At the r²SCAN+U level, CrO3W (R-3, rhombohedral) shows a misfit strain for the best symmetry-preserving match to Ni(111) of 3.7 %, a minimum matching area on Ni(111) within 2% lattice mismatch of 141 Å², a misfit strain ε on Ni(111) (optimal simple match with symmetry preserved) of 3.7 % and a lattice mismatch strain with Ni(111) at the best simple match of 3.7 %.